Simulation summary

Task: estimate the r²SCAN result for the (010) surface plane of Al2Cu [P2_1/m, No. 11] (9.7 Å thick film).
Answer: surface formation energy 1.1 J m⁻²

Q: What does PET-OMAD-S (machine-learned potential) give for a neutral N interstitial in YPdAl [Pnma] (24-atom cell, from the pure elements)?
A: The energy of formation is -0.9 eV.

Task: estimate the r2SCAN+SOC result for the Ru_Ta defect in LiBa3Ta2O9 [P-3m1, No. 164] (1 in every 6 substituted) (remark: doubtful: it includes the strain energy of another functional's geometry).
Answer: energy of substitution 5.6 eV

Q: What does LDA give for the neutral Va_Cl defect in TlO3Cl [R3m, No. 160] (35-atom host supercell)?
A: The net magnetic moment of the simulation cell (spin only) is 1 μ_B.